According to harmonic transition-state theory on optB88-vdW//rev-vdW-DF2, scission of surface-bound Ti(HF)(NH)F$_{3}$ into surface-bound Ti(NH)F$_{3}$ and HF on the N/Ti termination of TiN(100) (remark: the same calculation in rev-vdW-DF2 missed its lab check on barriers; freeing the products takes more than this barrier; a reactant or product has no intact minimum) has a log10 of the forward rate constant in s⁻¹ (200 °C) of 10.0, a log10 of the forward rate constant in s⁻¹ (300 °C) of 10.5 and a log10 of the forward rate constant in s⁻¹ (400 °C) of 10.9.
According to rev-vdW-DF2, the reaction Ta(N(CH3)2)5(NH2)* → Ta(N(CH3)2)4(NH2)* + N(CH3)2* on N-terminated ε-TaN(10-11) (remark: this method missed its lab check) has an activation barrier from the adsorbed reactant of 0.22 eV.
At the rev-vdW-DF2 level, the reaction CHNH* → CNH* + H* on Si-terminated IrSi(011) (axes b < a < c) (remark: this method missed its lab check) shows an activation barrier from the adsorbed reactant of 1.17 eV.
At the hybrid DFT (HSE06) level, B on Si's site next to Pt on Si's site in diamond cubic Si (space group Fd-3m) (charge 0, spin 1/2, about C3v symmetry, nucleus: Si with 4 Si at 2.36 to 2.37 Å, 5.77 Å from the atom with the most spin, mean of 3 alike) shows a net spin on the atom (in its Voronoi cell) of 0.011 electrons, a net s spin on the atom (in its PAW sphere) of 0.001 electrons and a net p spin on the atom (in its PAW sphere) of 0.004 electrons.
At the r2SCAN-D4/SMD//B3LYP-D4 level, the aqueous cleavage of the Si-N bond of Si(NH2)3-N(SiH3)2 (a cluster model of silicon nitride) by water (helped by NH4⁺) (with 3 extra explicit water molecules and 1 M etchant, via an associative route other than the lowest route identified) (remark: this method missed its lab check; ωB97M-V's Si-N barriers are far below those from measured etch rates) shows a Gibbs energy barrier at 25 °C (largest rise from the reactants or any minimum reached first) of 86.3 kJ/mol.
According to ωB97M-V//r2SCAN+rVV10, SiH$_{4}$ adsorbed on an α-cristobalite SiO$_{2}$(101) slab carrying 4.9 Si-CH$_{3}$ per nm² (coverage 0.61 × 10¹⁴ cm⁻², molecular state) (remark: not checked against measurements) has an adsorption energy (negative if bound) of -0.20 eV.
According to RPBE-D3//r2SCAN+rVV10, SiMe3(NMe2) adsorbed on a free monolayer of MoS2, with one top S in 16 missing (coverage 0.72 per nm², intact) (remark: not checked against measurements) has an adsorption energy (negative if bound) of -0.67 eV.
According to r2SCAN+rVV10//rev-vdW-DF2, CH$_{3}$NH$_{2}$* → CH$_{3}$* + NH$_{2}$* on Ru(10$\bar{1}$5) (remark: not checked against measurements) has a reaction energy (each species adsorbed separately) of -1.05 eV.
At the detailed balance with unit sticking on optB88-vdW//rev-vdW-DF2 level, Al(CH3CH(CH2)CH3)2(Me-amd) adsorbed on Al-terminated RuAl(100) (Me-amd: N,N'-dimethylacetamidinate) (remark: the same calculation in rev-vdW-DF2 missed its lab check on binding energies) shows a log10 of the desorption rate constant in s⁻¹ (200 °C) of 0.7, a log10 of the desorption rate constant in s⁻¹ (300 °C) of 4.3 and a log10 of the desorption rate constant in s⁻¹ (400 °C) of 6.8.
According to PBE0-D3(BJ), the gas-phase reaction Pb(OiPr)4 → Pb(OiPr)3 + OiPr has a Pb-O distance to the leaving ligand in the reactant of 2.069 Å, a total Wiberg-Mayer bond order to the leaving ligand of 0.70, a relaxed force constant of the bond that breaks of 235 N/m, a Bader charge on the leaving ligand in the reactant of -0.50 e and an electronic dissociation energy to unrelaxed fragments of 216 kJ/mol.
According to PBE0-D3(BJ)//ωB97X-D3(BJ), the gas-phase dissociative ionization e⁻ + BMe2(O2CH) → BMe(O2CH)⁺ + CH3 + 2 e⁻ (remark: not checked against measurements) has a thermochemical threshold energy at 0 K of 10.53 eV.
According to a collision-limit estimate on r2SCAN-D4//PBE0-D3(BJ), the gas-phase reaction [GaCl2(OH)]2 → 2 GaCl2(OH) (remark: not checked against measurements) has a log10 of an upper bound on the high-pressure rate constant in s⁻¹ (200 °C) of -1.9, a log10 of an upper bound on the high-pressure rate constant in s⁻¹ (300 °C) of 2.0 and a log10 of an upper bound on the high-pressure rate constant in s⁻¹ (400 °C) of 4.7.
At the LAK + Boltzmann transport with a constant mean free path level, SrPdIn (space group Pnma) (geometry optimized at the r²SCAN level, axis convention b < a < c) (remark: not checked against measurements) shows a transverse orbital magnetoresistance Δρ/ρ (averaged over three axes, with field times mean free path at 100 T nm) of 3.1 %, a transverse orbital magnetoresistance Δρ/ρ (averaged over three axes, with field times mean free path at 1000 T nm) of 76 %, a longitudinal orbital magnetoresistance Δρ/ρ (averaged over three axes, with field times mean free path at 100 T nm) of 1.5 % and a longitudinal orbital magnetoresistance Δρ/ρ (averaged over three axes, with field times mean free path at 1000 T nm) of 26 %.
According to rev-vdW-DF2//r2SCAN+rVV10, the reaction RuO4 → RuO4* (between the inhibitors) at a full inhibitor layer of 1-hexyne (bound by BuCCH → C6H9* + ½ H2; 6.1 per nm²) on clean Cu(111) surface (simulation cell cross-section 1.48 nm²) (remark: not checked against measurements; the inhibitors move aside, over an unknown barrier) has a reaction energy (from the separated reactants to the adsorbed products) of -0.97 eV.
At the transition-state theory on r2SCAN+rVV10 with RPBE's prefactor level, Al/Co(0001) (single adatom, B step, triangular microfacet) (remark: this method missed its lab check on barriers; the prefactor is assumed, and may be tenfold off; only a scale, as the barrier is under 3 kT) shows a rate per path of descending the step by exchange (250 °C) of 1.8e+11 s⁻¹ and a rate per path of descending the step by exchange (400 °C) of 3.1e+11 s⁻¹.
At the DFT (r2SCAN) level, an ordered substitutional alloy with Sc occupying 1/8 of the Ga sites in gallium arsenide (space group F$\bar{4}$3m) (Ga$_{7}$ScAs$_{8}$ (F$\bar{4}$3m), uncharged cell, stretched in the [111] direction with all other strains free to relax) shows a volume change (at 14.1% tensile strain) of 9.1 %, a volume change (at 15% tensile strain) of 9.8 %, a volume change (at 15.6% tensile strain) of 10.3 %, a volume change (at 16.2% tensile strain) of 10.9 % and a volume change (at 17.5% tensile strain) of 12.1 %.